Task: estimate the PBEsol result for polar orthorhombic (Pca21) Hf0.5Zr0.5O2 with Al on 12.5% of the cation sites and compensating vacancies on 3.12% of the O sites (clamped to the polar phase's (001) plane at 0% biaxial strain, in its own lowest orientation, one quasi-random Hf14Zr14Al4O62 cell) (remark: not checked against measurements; the best-oriented polar phase is strongly distorted).
Answer: short lattice constant of the pseudocubic cell 4.995 Å, intermediate pseudocubic lattice constant 5.027 Å and longest pseudocubic lattice constant 5.218 Å

Q: What does ωB97X-D3(BJ) give for gaseous PdCp2 (name: bis(cyclopentadienyl)palladium) (remark: a ground state's spin is unsure)?
A: The Pd–C interatomic distance (central atom to ligand) is 2.367 Å and the ∠(Cp_cent–Pd–Cp_cent) is 180 °.

Q: What does rev-vdW-DF2//r²SCAN+rVV10 give for the etch step (*Si)2SiF2 + Br(g) → (*Si)SiBrF2 + *Si• (Br• breaking the Si-Si back bond; once the site has reacted with 1 F2) on Si(111) terminated with one F per outermost Si atom (1.15 nm² supercell) (remark: not checked against measurements; an adsorbed atom starts beneath the surface; without the halogen atom's spin-orbit coupling)?
A: The binding energy of the reactant on the surface before reaction (negative if bound) is -0.19 eV.

Task: estimate the DD-r²SCAN result for La-site Ca in rhombohedral AlLaO<sub>3</sub> (M<sub>tot</sub> = 2 μ_B at q = +1, M<sub>tot</sub> = 1 μ_B at q = 0).
Answer: mass-weighted lattice relaxation ΔQ between the +1 and 0 charge states 2.52 amu^½ Å and maximum ionic displacement between the +1 and 0 charge states 0.18 Å

Q: What does r²SCAN with a full core hole give for an O atom (neighbours Ga at 1.90 Å (which has 5 O), In at 2.13 Å (5 O), In at 2.23 Å (6 O), In at 2.52 Å (7 O)) in amorphous In-Ga oxide (In:Ga = 2:1) (defect-free, quenched sample 7, 1 eV broadening, energy scale calibrated to ZnO's measured peak) (remark: such values missed their lab check; a learned potential made the glass)?
A: The O K-edge absorption threshold (taken at a cross-section of 0.25 Mb) is 531.62 eV, the centre of gravity of the oxygen K-edge X-ray absorption spectrum over 528–548 eV is 538.61 eV, the O K-edge XANES peak energy (peak 1 of 3) is 533.2 eV, the photon energy of O K-edge absorption peak 2 of 3 is 537.9 eV and the energy of the 3rd of 3 peaks in the O K-edge XAS spectrum is 546.1 eV.

Task: estimate the RPBE//r²SCAN+rVV10 result for the etch step (*Ge)2(*GeH)GeH + F2(g) → (*Ge)(*GeH)GeHF + *GeF (F2 breaking the Ge-Ge back bond) on Ge(100)-(2×1), with one H on each dimer atom (1.28 nm² cell) (remark: not checked against measurements).
Answer: product energy minus the sum of the isolated reactant energies -4.84 eV

Q: What does ωB97M-V/SMD//B3LYP-D4 with 12 explicit outer waters give for the loss of H⁺ from [Ca(C<sub>6</sub>H<sub>5</sub>O<sub>2</sub>)(H<sub>2</sub>O)<sub>5</sub>]⁺ with uptake of H<sub>2</sub>O, giving neutral [Ca(C<sub>6</sub>H<sub>4</sub>O<sub>2</sub>)(H<sub>2</sub>O)<sub>6</sub>] in aqueous solution (ligand, in any protonation state: catecholate) (remark: this method missed its lab check; the method's mean absolute error on like measurements is 1.6 log units)?
A: The ionisation constant pKa at 25 °C is 9.6 and the standard reaction free energy ΔG° at 25 °C is 54.9 kJ/mol.

Q: What does LAK on r²SCAN geometries give for a Zn atom (bonded to 4 O; 2.70 Å from the defect) at interstitial H (charge -1; as a hydroxyl; nearest metals Ga at 2.5 Å, Zn at 2.6 Å, Zn at 2.7 Å, Ga at 2.7 Å and Ga at 3.6 Å) in a-GaZnO (Ga:Zn = 1:1) (remark: such values missed their lab check; a learned potential made the glass; metals trap two of the electrons; includes a lasting rearrangement of the glass)?
A: The zinc-67 quadrupolar coupling C_Q is -18.3 MHz.

Task: estimate the rev-vdW-DF2 result for the band of the rock of SiH2 bonded to two O (mixed with the skeletal bend at SiH2 bonded to two O; one mode per cell) at the reacting site after the step O-H* + O-SiH2(NEt2)* → (O)2SiH2* + HNEt2 (earlier: SiH2(NEt2)2 binds at O-H and loses NEt2 as HNEt2) on amorphous InGaZnO<sub>4</sub> surface with 6.9 OH groups per nm² (1.2 nm² surface cell) (remark: not checked against measurements; one small patch, and a learned potential made the glass; the product may have lower forms).
Answer: per-cell infrared absorption intensity for light polarized normal to the surface 27 km/mol

Task: estimate the r²SCAN+rVV10//rev-vdW-DF2 result for the reaction CH3C* → CH3* + C* on Ni/Si-terminated NiSi(010) (axes b < a < c) (remark: the same calculation in rev-vdW-DF2 missed its lab check; the barrier may be too low, as DFT didn't follow the whole path).
Answer: activation energy from the adsorbed reactant 1.37 eV

Task: estimate the r2SCAN result for O-site N near the a-Al<sub>2</sub>O<sub>3</sub>/a-InGaZn<sub>4</sub>O<sub>7</sub> interface (4-coordinated site (all Zn) in amorphous InGaZn<sub>4</sub>O<sub>7</sub>, 2.2 Å away from interface 1) (remark: one site in one model; a metastable level in HSE06; the glass itself may hold the carrier; includes a wider rearrangement of the stack; not converged with the cell's size; the same calculation in HSE06 missed its lab check).
Answer: defect level (+4/+3) above E<sub>V</sub> of a-InGaZn<sub>4</sub>O<sub>7</sub> 0.51 eV, defect level (+3/+2) above E<sub>V</sub> of a-InGaZn<sub>4</sub>O<sub>7</sub> 0.36 eV and defect level (+2/+1) above E<sub>V</sub> of a-InGaZn<sub>4</sub>O<sub>7</sub> 0.63 eV

Q: What does PBEsol ΔSCF on HSE06 geometries give for an N atom (bonded to 3 Si at 1.76 to 1.86 Å; 5.2 Å from the defect's centre; 0.1 Å into the amorphous Si3N4 from the interface) at interstitial H (charge +1; 0.4 Å into the Si from the interface) in a stack of Si<sub>3</sub>N<sub>4</sub> film on the Si(001) substrate (remark: atoms' shifts narrowly missed their lab check; one small model of the interface)?
A: The N 1s BE shift vs. the same atom without the defect is 0.21 eV, the N 1s ΔBE, initial-state part (with defect minus without, same atom) is 0.21 eV and the contribution of final-state screening to the nitrogen 1s XPS shift compared with the same atom without the defect is 0.00 eV.

Task: estimate the transition-state theory on r²SCAN+rVV10 result for the reaction As-Se + H2 → As-H + H-Se of one molecule with one As-Se bond in glassy As<sub>2</sub>Se<sub>3</sub> (single typical site: bond length 2.42 Å, As under attack with 3 Se neighbors, departing Se with 2 As neighbors and a bond angle of 91°) (remark: not checked against measurements; a learned potential made the glass; the attacked bond doesn't fully break; no tunnelling or back reaction).
Answer: log10(A/s⁻¹) at 900 °C (ZPE term included in A) 11.7

Q: What does ωB97M-V/C-PCM//B3LYP-D4 give for the aqueous cleavage of the Si-O bond of Si(OSiH3)(OH)2-OSiH3 (a cluster model of SiO2) by H3PO4 (no further explicit waters, etchant at 1 mol/L, an alternative to the lowest path found, associative path) (remark: this method missed its lab check)?
A: The Gibbs free energy barrier at 25 °C (largest rise from the reactants or any preceding minimum) is 81.2 kJ/mol.

Task: estimate the transition-state theory on rev-vdW-DF2//r²SCAN+rVV10 result for the reaction PH3(g) → PH2* + H* (dissociative adsorption; PH2 goes to the Ga atom and H to the As atom) at two bonded surface atoms (bare Ga and bare As) on clean GaAs(110), strained by +3.0% in its plane (1.44 nm² cell) (remark: r2SCAN+rVV10 missed its lab check on barriers).
Answer: log10 of the number of barrier crossings per second per free site from the gas at 1 Torr, 400 °C -2.1, log10 of the number of barrier crossings per second per free site from the gas at 1 Torr, 550 °C -1.2, log10 of the number of barrier crossings per second per free site from the gas at 1 Torr, 700 °C -0.6, log₁₀ of the first-order rate constant for reaction from the adsorbed state, in s⁻¹, at 400 °C 3.6, log₁₀ of the first-order rate constant for reaction from the adsorbed state, in s⁻¹, at 550 °C 5.2 and log₁₀ of the first-order rate constant for reaction from the adsorbed state, in s⁻¹, at 700 °C 6.3

Q: What does r²SCAN+rVV10 give for an isolated Co adatom on Cu(100) whose top layer contains Ta at a fraction of 1/4 (remark: the adatom is metastable, as it's lower once it enters or rearranges the surface; the adatom is partly embedded, or the surface buckles under it; the added element's arrangement is assumed)?
A: The place-exchange energy with a surface atom is -0.185 eV.

Task: estimate the HSE06 on r²SCAN+rVV10 geometries result for the polar Pca2₁ phase of Hf<sub>0.5</sub>Zr<sub>0.5</sub>O<sub>2</sub> with 3.12 cat.% Sc and F on 1.56% of anion sites (zero external stress, single Zr<sub>16</sub>Hf<sub>15</sub>ScO<sub>63</sub>F SQS cell, concerted ferroelectric switching via tetragonal geometry).
Answer: computed E<sub>g</sub> (at the transition state) 5.97 eV

Task: estimate the rev-vdW-DF2 result for the band of the symmetric Si-O stretch of O bonded to two Si (mixed with the Si-C stretch of CH2 bonded to C and Si; skeletal bend at Si bonded to C and three O; one mode per cell) at the reacting site after the step O-H* + Si(nPr)(OMe)3 → O-Si(nPr)(OMe)2* + MeOH on hydroxylated α-cristobalite SiO<sub>2</sub>(101) (single silanols, 4.9 OH/nm²) (1.6 nm² surface cell) (remark: the product may have lower forms).
Answer: average interatomic distance in the bonds that stretch 1.629 Å

Q: What does r2SCAN give for cubic InAs [F-43m] (sheared along [001] on (110), cell otherwise free to relax)?
A: The strain energy at 21% shear strain is 153.2 meV/atom, the strain energy at 24.5% shear strain is 210.9 meV/atom, the strain energy at 26.2% shear strain is 247.0 meV/atom, the strain energy at 27.1% shear strain is 267.4 meV/atom and the strain energy at 28% shear strain is 294.3 meV/atom.

Task: estimate the RPBE at r²SCAN's lattice result for interstitial H next to interstitial H in alpha-SnO [P4/nmm] (charge +2, C1 symmetry, local vibrational mode: the 3rd highest of 6, a bend or wag of H across its bond to O) (remark: the structure may be metastable in r2SCAN).
Answer: ν<sub>harm</sub> 1004 cm^-1

Q: What does LAK on r²SCAN geometries give for a Ga atom (bonded to 4 O; 3.35 Å from the defect) at interstitial H (charge -1; as a hydroxyl; nearest metals Zn at 2.3 Å, Ga at 2.4 Å, Ga at 2.5 Å, Zn at 2.6 Å and Ga at 3.3 Å) in a-GaZnO (Ga:Zn = 2:1) (remark: such values missed their lab check; a learned potential made the glass; it may ionize in a larger cell; metals trap two of the electrons)?
A: The ⁷¹Ga quadrupole coupling C_Q (eQV_zz/h) is -14.3 MHz.

Task: estimate the HISS result for O-site Te in corundum (Al<sub>2</sub>O<sub>3</sub>) (M<sub>tot</sub> = 0 μ_B at q = +6, M<sub>tot</sub> = 1 μ_B at q = +5) (remark: it has rearranged away from the named sites; the same atoms are lower as another defect; an unsure charge correction; such values missed their lab check).
Answer: E<sub>rel</sub> (q = +6, from the q = +5 geometry) 1.72 eV, Huang–Rhys factor on the q = +6 potential energy surface, starting from the q = +5 structure 43, effective mode energy in charge state +6, one-dimensional +6/+5 configuration coordinate 34 meV, E<sub>rel</sub> (q = +5, from the q = +6 geometry) 2.39 eV, Huang–Rhys factor on the q = +5 potential energy surface, starting from the q = +6 structure 78 and effective mode energy in charge state +5, one-dimensional +6/+5 configuration coordinate 27 meV

Q: What does PBE0-D3(BJ)//ωB97X-D3(BJ) give for the reactant complex of the gas-phase insertion TaH3Cp2 + SiH2 → TaH2(SiH3)Cp2 (singlet) (remark: not checked against measurements)?
A: The enthalpy minus the summed enthalpies of the isolated reactants, all at 298 K is -128.0 kJ/mol.

Q: What does r²SCAN-D4/SMD//B3LYP-D4 give for aqueous Si–N cleavage of the Si(NHSiH<sub>3</sub>)(OH)<sub>2</sub>-NHSiH<sub>3</sub> cluster model of SiN_x with water as the reactant and NH<sub>3</sub> as the promoter (3 extra explicit H2O, [etchant] = 1 M, associative pathway) (remark: this method missed its lab check; the change with temperature is unreliable; ωB97M-V's Si-N barriers are far below those from measured etch rates)?
A: The base-10 logarithm of the per-bond Eyring rate in s⁻¹ at 80 °C and an etchant concentration of 1 mol L⁻¹ is 3.5.